* Ni9SiSb2 (P-3m1, no. 164): DFT-r2SCAN net magnetic moment μ 0.0 Bohr magnetons per atom
* CdTl2GePo4 (I-42m, no. 121): r2SCAN+rVV10 net magnetic moment μ 0.0 Bohr magnetons per atom
* Rb2Au3 (Immm, no. 71): r2SCAN+rVV10 net magnetic moment μ 0.0 Bohr magnetons per atom
* Tl2BaO2 (R-3m): DFT-r2SCAN net magnetic moment μ 0.0 Bohr magnetons per atom
* Ni2AlGe3 (C222_1, no. 20): DFT-r2SCAN net magnetic moment μ 0.0 Bohr magnetons per atom
* Y2InGe2 (P4/mbm, no. 127): DFT-r2SCAN net magnetic moment μ 0.0 Bohr magnetons per atom
* rocksalt ScN: DFT-HSE06 net magnetic moment μ 0.0 Bohr magnetons per atom
* TaVW (P4/nmm): DFT-r2SCAN net magnetic moment μ 0.0 Bohr magnetons per atom
* CaHgIn2 (I4/mmm, no. 139): DFT-r2SCAN net magnetic moment μ 0.0 Bohr magnetons per atom
* GdTe2 (Immm): DFT-r2SCAN (remark: the magnetic order is undecided) net magnetic moment μ 0.0 Bohr magnetons per atom
* Pd3C (R-3c): DFT-r2SCAN net magnetic moment μ 0.0 Bohr magnetons per atom
* 1T-SiTe2: vdW-DF3-opt2 net magnetic moment μ 0.0 Bohr magnetons per atom
* CaGeSe2 (P4/mmm, no. 123): r2SCAN+rVV10 net magnetic moment μ 0.0 Bohr magnetons per atom
* Sc4S3 (R-3m, no. 166): DFT-r2SCAN net magnetic moment μ 0.0 Bohr magnetons per atom
* RuSb (Pnma): DFT-r2SCAN net magnetic moment μ 0.0 Bohr magnetons per atom
* NdRh6Sb4 (P-6m2, no. 187): r2SCAN+rVV10 (remark: 4f moments left out) net magnetic moment μ 0.0 Bohr magnetons per atom